First-principles data

We ran r2SCAN+rVV10 on the etch reaction 1/2 Ga2O3(s) + 3 HCl(g) + PEt3(g) → GaCl3(PEt3)(g) + 1.5 H2O(g) of bulk solid phase of Ga2O3 (space group C2/m) and found that its overall reaction energy per atom removed is -1.76 eV.

When the reaction TiI4* + H* → TiI3* + HI* on Al-terminated γ-TiAl(110) precovered with 8.8 H per nm² (surface cell area 1.37 nm²) is calculated with harmonic transition-state theory on RPBE//rev-vdW-DF2 (remark: the barrier may be too high, as the path starts above the reactants' lowest state; the layer rearranges into a higher form than its reference, and a lower one may exist; the path's real top is probably higher; only an estimate, as no saddle converged; may be too fast, as any rise to the separated fragments isn't counted), the log10 of the forward rate constant in s⁻¹ (200 °C, per site at unit coverages) is -13.1, the log10 of the forward rate constant in s⁻¹ (300 °C, per site at unit coverages) is -8.4 and the log10 of the forward rate constant in s⁻¹ (400 °C, per site at unit coverages) is -5.1.

When the reaction CH3CH2OH* → CH3CH2O* + H* on Mo(110) precovered with 8.9 Cl per nm² (1.12 nm² cell) is calculated with rev-vdW-DF2 (remark: this method missed its lab check on clean surfaces' barriers), the activation barrier from the adsorbed reactant is 0.76 eV and the energy of the transition state relative to the gas-phase reactant is 0.50 eV.

We ran HSE06 (partly with r2SCAN force constants) + T-matrix and Boltzmann transport on B on O's site in wurtzite BeO (space group P63mc) (charge -3, no free-carrier scattering, 1e20 defects/cm³, averaged over directions) (remark: the same calculation in r2SCAN missed its lab check on dopants that give free carriers; the defect's scattering is probably a little low) and found that its reduction of the lattice thermal conductivity at 300 K is 62 % and its added thermal resistivity at 300 K is 4.2 m K/kW.